{"compound": "manganese tetrafluoride", "space_group": "Pnma", "method": "r2SCAN+U+rVV10", "theoretical E_gap [eV]": 1.98}
{"compound": "SrMgZn₂", "space_group": "Pnma", "method": "r2SCAN", "theoretical E_gap [eV]": 0.00}
{"compound": "BaSrNbO₄", "space_group": "I4mm", "method": "HSE06", "theoretical E_gap [eV]": 0.00}
{"compound": "ScMn12", "space_group": "I-4m2", "method": "r2SCAN", "theoretical E_gap [eV]": 0.00}
{"compound": "Ti₅PdPt₄", "space_group": "P4/mmm", "method": "r2SCAN", "theoretical E_gap [eV]": 0.00}
{"compound": "Mn2Sn(PO4)3", "space_group": "R-3c", "method": "HSE06", "theoretical E_gap [eV]": 0.00}
{"compound": "SnMoF₅", "space_group": "C2/c", "method": "HSE06", "theoretical E_gap [eV]": 3.85}
{"compound": "hydrazine bisborane", "space_group": "Pc", "method": "HSE06", "theoretical E_gap [eV]": 7.50}
{"compound": "HfPd₁₄Al", "space_group": "P4/mmm", "method": "r2SCAN", "theoretical E_gap [eV]": 0.00}
{"compound": "Na₃Pr₂SmSe₆", "space_group": "C2/m", "method": "HSE06", "remark": "4f levels left out", "theoretical E_gap [eV]": 2.52}
{"compound": "KRhUS3", "space_group": "Cmcm", "method": "r2SCAN", "theoretical E_gap [eV]": 0.00}
{"compound": "Cs2U3MoO12", "space_group": "R-3m", "method": "HSE06", "theoretical E_gap [eV]": 1.07}